Calculated properties

Task: estimate the transition-state theory on HSE06-D3(BJ)//r2SCAN+rVV10 result for the reaction O-H* + HfCp(NMe2)3 → O-Hf(C5H5)(NMe2)2* + HNMe2 (HfCp(NMe2)3 = (cyclopentadienyl)tris(dimethylamido)hafnium) at a full inhibitor layer of pivalic acid (bound by tBuCOOH + OH* → C5H9O2* + H2O; 2.8 per nm²), less one molecule per cell, on OH-terminated amorphous SiO<sub>2</sub> (4.1 OH nm⁻²) (1.45 nm² supercell, gas pressure 10 Pa) (remark: not checked against measurements; an unconfirmed saddle; one patch of a glass that a learned potential made; the slab has a lower form; with estimated vibrations).
Answer: Arrhenius parameter E<sub>a</sub> for the rate constant from the adsorbed state at 250 °C 0.91 eV, log10 of the first-order rate constant for reaction of the adsorbed species, in s⁻¹, at 250 °C 1.7, log10 k<sub>r</sub> (reverse reaction, k<sub>r</sub> in s⁻¹) at 250 °C 12.1 and log10 of the reactive sticking coefficient at 250 °C -8.2